Computed values

We ran r2SCAN shifted to the HSE06 gap on Rh2CrNa3Se6 (space group C2/m) and found that its theoretical optical absorption onset relative to Eg is 0.24 eV, its direct absorption onset at α = 10 μm⁻¹ is 2.08 eV, its direct absorption coefficient at 589 nm is 13 per μm and its theoretical maximum power conversion efficiency of a 0.5 μm thick solar cell from direct absorption is 20.9 %.